First-principles data

r²SCAN+SOC gives a neutral Au vacancy in CaLaAuCu [F-43m] (32-atom cell) a DOS near E_F (about ±0.4 eV) of 0.663 states/eV per atom.
DFT-PBEsol gives Zn2Pd5Si [#55] an elastic-constant Debye temperature T_D of 345.5 K.
MS-B86bl predicts that the VNbTa2N4 (11-20) surface [#187] (7.2 Å thick film) (remark: doubtful) has a workfunction of 4.00 eV.
DFT (r2SCAN) gives Cu substituting for Zn in BaYZn2Ge2 [P63/mmc] (1 in 12) (remark: doubtful: the cells may be in different spin or electronic states, so their differences needn't come from the stated change) a substitution energy E_sub of -0.11 eV.